Computed values

* monoclinic barium manganese oxide BaMnO<sub>2</sub> [P2<sub>1</sub>/c]: HSE06 band gap by HSE06 2.57 eV
* triclinic iron titanium oxide Fe<sub>3</sub>TiO<sub>6</sub> [P1]: HSE06 band gap by HSE06 1.31 eV
* orthorhombic rubidium ferrite [Pna2<sub>1</sub>]: HSE06 band gap by HSE06 4.76 eV
* Cr3SeCl7 [P3m1]: HSE06 band gap by HSE06 3.04 eV
* orthorhombic sodium silver fluoride Na<sub>5</sub>Ag<sub>2</sub>F<sub>8</sub> [Immm]: HSE06 band gap by HSE06 0.72 eV
* monoclinic bismuth manganese gallium oxide Bi<sub>2</sub>MnGaO<sub>6</sub> [Cm]: HSE06 band gap by HSE06 1.62 eV
* rhombohedral lutetium chromium oxide Lu<sub>3</sub>CrO<sub>6</sub> [R-3]: HSE06 band gap by HSE06 4.89 eV
* triclinic NaMoSi<sub>2</sub>O<sub>6</sub> [P-1]: HSE06 band gap by HSE06 3.77 eV
* cubic cobalt monohydride [Fm-3m]: HSE06 band gap by HSE06 1.17 eV
* triclinic cobalt fluoride Co<sub>4</sub>F<sub>15</sub> [P1]: HSE06 band gap by HSE06 2.27 eV
* triclinic sodium cobalt fluoride Na<sub>5</sub>Co<sub>2</sub>F<sub>12</sub> [P1]: HSE06 band gap by HSE06 2.67 eV
* ZrCu2P2 [P-3m1]: HSE06 band gap by HSE06 0.00 eV
* monoclinic AgFeOBr<sub>2</sub> [P2<sub>1</sub>/c]: HSE06 band gap by HSE06 0.86 eV
* dittmarite-type KNiPO<sub>4</sub>·H<sub>2</sub>O: HSE06 band gap by HSE06 5.45 eV
* orthorhombic potassium chromium manganese phosphide K<sub>2</sub>CrMnP<sub>2</sub> [Pccm]: HSE06 band gap by HSE06 0.49 eV
* NiMn2O4 [Imma]: HSE06 band gap by HSE06 1.35 eV